First-principles data

formula & symmetry & system & method & result \\
\hline
KScTe2 & R-3m & - & r2SCAN+rVV10 & shear modulus 22 GPa; Young's modulus 55 GPa \\
SrAl2O4 & P21 & (20-1) surface & r²SCAN & surface energy 1.45 J/m2 \\
BiZr4Te3 & Pmmn, No. 59 & - & r2SCAN+rVV10 & formation energy -0.90 eV/atom \\
(20-21)-oriented KGd2H2Se2 surface & P63/mmc, No. 194 & - & r²SCAN & surface energy 0.61 J/m2 \\